First-principles data

Measurements on MgO (Fm-3m) find an electron affinity of 0.85 eV. With DFT (PBE), we obtain for the (11-20) surface of h-MgO (space group P63/mmc) (5.3 Å film) an electron affinity (EA) of 2.39 eV.